At the r2SCAN meta-GGA level, Sc3Ir6Al2Ga19 (space group P1) (middle pair) shows a shortest distance between the two Al atoms of 4.075 Å.
According to r2SCAN meta-GGA, Ca2Sc2AlZn7 (space group Pm) (far pair) has a shortest distance between the two Al atoms of 5.350 Å.